r²SCAN+rVV10 predicts that the reaction GeH4 → GeH3* + H* (dissociative adsorption) on Al(111) surface, no adsorbates or surface termination groups (1.10 nm² simulation cell) has a Ge-H distance at the transition state (a bond that the reaction breaks) of 1.83 Å and a lower bound on the transition state's imaginary frequency of 683 cm-1.